Simulation summary

formula; symmetry; theory; PBE0 band gap [eV]
cubic RbCdF3; Pm-3m; PBE0; 5.99